Calculated properties

Task: estimate the DD-RSH-CAM result for N_i in As1 Ge1 Se1 (Pnna) (remark: a lower state may be missing; a charge may not be stable; a further charge may be stable; this method missed its lab check).
Answer: most positive stable charge state 1 e

Q: What does rev-vdW-DF2 give for the reaction Ru(Me-amd)2(CO)2(g) + 2 H2(g) → Ru(s) + 2 CH3CHNCH3(g) + C2H2(g) + 2 CO(g) + 2 NH3(g) (Me-amd: N,N'-dimethylacetamidinate) (remark: this method missed its lab check, putting depositions too far uphill)?
A: The ΔE_rxn (electronic) is 3.78 eV, the ΔG_rxn (200 °C, each gas at 1 bar) is 0.68 eV, the ΔG_rxn (300 °C, each gas at 1 bar) is 0.05 eV and the ΔG_rxn (400 °C, each gas at 1 bar) is -0.58 eV.